Task: estimate the rev-vdW-DF2 result for the reaction Ni(EtCp)2* → Ni(cyclo[C(CHCH3)CHCHCHCH])(EtCp)* + H* on Ni/Si-terminated NiSi(111) precovered with 5.2 Cl per nm² (periodic surface cell of 1.54 square nanometres) (remark: the layer rearranges into a higher form than its reference, and a lower one may exist; the search may have missed a lower arrangement of the layer).
Answer: breaking C-H bond distance at the TS 1.89 Å, TS imaginary mode frequency with a frozen slab (absolute value) 78 cm^-1, net charge on the adsorbate at the saddle point (Bader partitioning) -0.67 e and ZPE difference between transition state and initial state -0.15 eV

Q: What does harmonic transition-state theory on optB88-vdW//rev-vdW-DF2 give for the reaction Ir(MeCp)* + O* → Ir(cyclo[C(CH2)CHCHCHCH])* + OH* on Ir(211) (remark: the same calculation in rev-vdW-DF2 missed its lab check on barriers; an adsorbate's ring lies on the surface, and has nearly left its metal)?
A: The common logarithm of the rate constant of the back reaction in s⁻¹ per site, at 300 °C and unit coverages is -0.4.

Q: What does r²SCAN+rVV10 give for the reaction Zr-O + CH3OH → Zr-OCH3 + H-O of one molecule with one Zr-O bond in ZrO₂ in non-crystalline form (single 2.02 Å bond screened for a low-energy TS, first shell of attacked Zr: 6 O, of leaving O: 3 Zr at 130° and 132° to the bond, molecule at the site but not yet reacted) (remark: a learned potential made the glass; other bonds change too)?
A: The leaving-group distance d(Zr–O_lg) at the attacked Zr is 2.06 Å, the distance of the molecule's oxygen atom from the attacked zirconium atom is 2.38 Å, the interatomic distance between the reacting molecule's O and the migrating H is 1.02 Å and the r(leaving O···transferred H) is 3.19 Å.

Task: estimate the rev-vdW-DF2 result for an ordered monolayer of the alkyne C12H5F17 (Ge-H* + R-C≡CH → Ge-CH=CHR*, R = 1H,1H,2H,2H-perfluorodecyl) on hydrogen-terminated germanium (111) surface with a single hydrogen atom on every outermost germanium atom (2.89 molecules/nm², 2 per cell).
Answer: number of gauche defects in the tails 0 per cell, mean number of surface anchoring bonds 1 per molecule and average C–Ge bond length (molecule–surface) 1.96 Å

Q: What does DFT (PBEsol) give for the band of the N-H stretch of NH bonded to Hf and Si (one mode per cell) at the reacting site after the step N-H* + Hf(NMe2)4 → N-Hf(NMe2)3* + HNMe2 on amorphous Si3N4 with 4.3 NH2 and 4.3 NH per nm² (1.2 nm² cell) (remark: such values missed their lab check in r2SCAN+rVV10; one small patch, and a learned potential made the glass; the product may have lower forms)?
A: The wave number (harmonic) is 3385 cm^-1.

Task: estimate the r²SCAN+rVV10//rev-vdW-DF2 result for the reaction TiCpCl3* → TiCpCl2* + Cl* on Si-terminated C54-TiSi2(111) precovered with 5.1 I per nm² (periodic surface cell of 1.36 square nanometres) (remark: the same calculation in rev-vdW-DF2 missed its lab check on clean surfaces' barriers; it binds differently on the clean surface).
Answer: ΔETS relative to the clean surface (gas-phase reference for both) 0.11 eV

Q: What does r²SCAN ΔSCF on r²SCAN+rVV10 geometries give for a surface Hf atom (bonded to 6 O, and to O of the adsorbate; 1.8 Å below the adsorbate-free surface's top heavy atom) beside the adsorbed product of the step O-SiH2(NEt2)* + H2O → O-SiH2(OH)* + HNEt2 (earlier: SiH2(NEt2)2 binds at O-H and loses NEt2 as HNEt2) on hydroxylated monoclinic HfO2(-111), with 2.3 terminal OH and 2.3 bridging OH per nm² (coverage 0.76 per nm²) (remark: its lab check passed, but had no case like this; its calibration, in a metal, may not carry over; the product may have lower forms; less sure for a transition metal in a compound)?
A: The Hf 4f7/2 BE (vs. E_vac of the adsorbate-free surface, one-point calibration to experiment) is 21.48 eV.

Task: estimate the r²SCAN+rVV10 result for polar Pca2₁ Hf₀.₅Zr₀.₅O₂ with cation-site Al and anion-site H fractions of 3.12% and 1.56% respectively (stress-free boundary conditions, one quasirandom Zr₁₆Hf₁₅AlO₆₃H simulation cell, whole-cell polarization switching that swaps polar and spacer layers).
Answer: mean anion–cation relative displacement 0.549 Å and effective charge per anion over the polarization reversal path -1.95 e

Task: estimate the optB88-vdW//rev-vdW-DF2 result for Rh(CH₂CHCH₂)(CO)₂ on H-precovered Rh(211) (11.2 H/nm²) (periodic surface cell of 1.07 square nanometres) (remark: the same calculation in rev-vdW-DF2 missed its lab check on clean surfaces; it binds differently on the clean surface).
Answer: change in adsorption energy relative to the clean surface (positive = weaker binding) 1.05 eV

Task: estimate the HISS result for a Ga vacancy near the interface of pseudomorphic In0.5Ga0.5As on InP(001) (2.3 Å into the In0.5Ga0.5As from interface 1, at a site bonded to 4 As) (remark: one site in one model; one charge is only metastable; the defect moves or rebonds away from this site; not converged with the cell's size; the same calculation in HSE06 missed its lab check).
Answer: Fermi level position above the In₀.₅Ga₀.₅As VBM where the stable charge state changes between +2 and +1 -0.32 eV, Fermi level position above the In₀.₅Ga₀.₅As VBM where the stable charge state changes between +1 and 0 0.85 eV and Fermi level position above the In₀.₅Ga₀.₅As VBM where the stable charge state changes between 0 and -1 0.98 eV

Task: estimate the r2SCAN meta-GGA result for O vacancy near the amorphous HfO₂/amorphous SiO₂ interface (1.3 Å into the amorphous HfO2 from interface 2, total charge 0, reaction: the O vacancy + H2 → 2 H on its cations) (remark: one path at one site in one model; not checked against measurements).
Answer: initial-state energy, EIS, with the lone neutral site and H₂ in the gas phase as the energy zero 1.39 eV, transition-state energy relative to the isolated neutral site and gas-phase H₂ 1.49 eV and ΔEFS vs. neutral site + H₂(g) -0.81 eV

Task: estimate the HSE06 hybrid DFT result for the (P_Si–V_Si) defect complex in α-quartz SiO₂ [P3₂21] (total spin moment of 1 μB in the -2 charge state and 0 μB in the -3 charge state, with a metastable structure in the -3 charge state) (remark: one charge is never the lowest (negative U); an unsure charge correction; other motions may carry the capture; one vibration describes it poorly; such barriers missed their lab check, and real ones can be far lower).
Answer: Marcus barrier for hole capture in charge state -3 1.90 eV

Q: What does RPBE give for SiC [F4̄3m] (triaxial tension, σ1 = σ2 = σ3)?
A: The hydrostatic tensile stress at a mean linear strain of 12% is 34.3 GPa, the hydrostatic tensile stress at a mean linear strain of 14% is 35.2 GPa, the hydrostatic tensile stress at a mean linear strain of 16% is 35.3 GPa, the hydrostatic tensile stress at a mean linear strain of 18% is 34.8 GPa and the hydrostatic tensile stress at a mean linear strain of 20% is 33.9 GPa.

Task: estimate the HISS result for an OH-treated Ga dangling bond (N3 back-bonded) near the Si₃N₄/GaN interface on the polar faces (in the GaN, 0.6 Å away from interface 1 with Si₃N₄, gallium face (0001)) (remark: one site in one model; the site was built around H, so may be tight; a lower structure may be missing; the passivant also bonds to other atoms; its depth differs with its charge; not checked against measurements).
Answer: passivation ΔE referenced to molecular O₂ and H₂, midgap Fermi level of GaN, negative if exothermic -4.19 eV and ΔEr of passivation by H₂O releasing 1/2 H₂ (ΔEr < 0 exothermic), EF = midgap of GaN -1.43 eV

Task: estimate the HSE06 ΔSCF result for a Hf atom (bonded to 6 O at 1.93 to 2.52 Å; 2.4 Å from the defect's centre; 1.4 Å into the orthorhombic Hf0.5Zr0.5O2 from the interface) at an O vacancy (charge +2; 0.4 Å into the orthorhombic Hf0.5Zr0.5O2 from the interface) in a stack of orthorhombic Hf0.5Zr0.5O2(100) on amorphous SiO2 (remark: atoms' shifts narrowly missed their lab check; one small model of the interface; the alloy is an ordered stand-in; the frozen core made Hf's shifts 21% too large in test molecules; not converged with the cell's size).
Answer: Hf 4f chemical shift relative to the same atom in the absence of the defect 0.29 eV

Task: estimate the PBEsol on HSE06 geometries result for the (N_O–N_O) defect complex in periclase (MgO) (charge +3, spin 1/2, about C2v symmetry, nucleus: N with 1 N at 1.19 Å and 4 Mg at 1.98 to 2.51 Å, part of the defect, 1.19 Å from the atom with the most spin).
Answer: isotropic ¹⁴N hfcc 1.81 MHz, ¹⁴N anisotropic hyperfine constant b (A∥ = a + 2b) 23.4 MHz, ¹⁴N NQCC 5.52 MHz and net spin within the atom's Voronoi cell 0.379 electrons

Q: What does HSE06-D3//r²SCAN+rVV10 give for SF6 adsorbed on bare Si0.5Ge0.5(100), with buckled dimers (p(2×2)) (coverage 0.82 per nm², intact) (remark: the same calculation in r2SCAN+rVV10 missed its lab check; one random arrangement of the alloy; at best metastable, as a reacted form is lower in r2SCAN+rVV10)?
A: The E_slab+ads − E_slab − E_ads,free is -0.28 eV.

Q: What does RPBE//r²SCAN+rVV10 give for the reaction P (adatom) + Si (top layer) → P (top layer) + Si (adatom) (an adatom's exchange into the top layer) on clean Si0.75Ge0.25(001)-2×1, strained to the lattice of Si (−1.0%) (2.36 nm² cell) (remark: not checked against measurements; may be too high, as neighbouring dimers tilt alike at a saddle; one random arrangement of the alloy)?
A: The Ea,fwd, largest local-minimum-to-saddle rise is 1.06 eV and the back-reaction barrier (largest minimum-to-saddle climb) is 0.95 eV.

Task: estimate the r²SCAN+rVV10 result for N/Cl anion-codoped Pca21 ZrO₂, N on 1.56% and Cl on 1.56% of the anion sublattice (polar–spacer layer exchange pathway, uniform ferroelectric switching in a Zr₃₂O₆₂NCl supercell at zero stress) (remark: this method missed its lab check; another path to the same state is lower; real films switch at far lower fields).
Answer: Ec (intrinsic, max. path slope, forward) 12.8 MV/cm and intrinsic switching field from the maximum slope of the energy path, backward 9.4 MV/cm

Task: estimate the r2SCAN meta-GGA result for a Ga atom (bonded to 4 O; 3.53 Å from the defect) at an O vacancy with one H 2.4 Å away (charge -1; as H on metal; the missing O was bonded to 3 In and 1 Ga; the metals nearest to the vacant site are Ga at 1.4 Å, In at 1.9 Å, In at 2.1 Å, In at 2.5 Å and Ga at 3.4 Å) in am-InGaZnO₄ (remark: such values missed their lab check; a learned potential made the glass; it may ionize in a larger cell; metals trap two of the electrons, and in HSE06 such forms are almost never as stable as charge +1).
Answer: gallium-71 quadrupolar coupling C_Q 24.2 MHz and EFG tensor asymmetry 0.49

Q: What does HISS give for the (Sc_Hf–V_O) defect complex in ordered Hf₀.₅Zr₀.₅O₂ [Pc] (O site, 2 Hf + 1 Zr neighbours at a mean 2.11 Å, net moment 1 μB at charge +2 and 0 μB at charge +1) (remark: such values missed their lab check)?
A: The photon energy of vertical emission on electron capture at charge +2, if radiative is 4.06 eV.

Task: estimate the HSE06 on r²SCAN geometries result for Ru migration by the interstitial mechanism in Ta4N3 [I4/mmm] (vacancy-ordered rock-salt structure) (remark: not checked against measurements; a lower path may be missing; a hybrid on so coarse a k-mesh is unreliable in a metal).
Answer: in-plane migration barrier, (001) plane 3.10 eV

Q: What does ωB97M-V/SMD//B3LYP-D4 give for H₃PO₄-mediated Al–Sb bond scission in the AlSb model cluster Al(OH)₂(H₂O)-SbH₂ in water (with 3 extra explicit water molecules and 1 M etchant, route where the new group first attaches to the metal) (remark: this method missed its lab check; the metal has fewer neighbors than in many solids, so may react far more easily than its film; the metal may hold too few waters; ωB97M-V's barriers on metals are below measured ones)?
A: The ΔE‡_elec(gas) contribution to ΔG‡ (25 °C) is -14.9 kJ/mol, the continuum solvation term of the activation Gibbs energy ΔG‡ at 25 °C is 40.6 kJ/mol, the zero-point energy contribution to the Gibbs free energy of activation at 25 °C is 3.6 kJ/mol, the thermal enthalpy correction to ΔG‡ (excluding ZPE) at 25 °C is -2.3 kJ/mol and the entropic barrier −TΔS‡ at 25 °C is 7.4 kJ/mol.

Q: What does r2SCAN meta-GGA give for an O atom (bonded to 3 In; 3.14 Å from the defect) at an O vacancy holding two H (charge +2; as one H on metal and a hydroxyl; the missing O was bonded to 4 In; nearest metals In at 2.1 Å, In at 2.3 Å, In at 2.5 Å, In at 2.6 Å and Ga at 3.3 Å) in amorphous In-Ga-Zn-O (In:Ga:Zn = 4:1:1) (remark: such values missed their lab check; a learned potential made the glass)?
A: The ¹⁷O quadrupolar coupling constant C_Q is 6.07 MHz and the EFG tensor asymmetry is 0.25.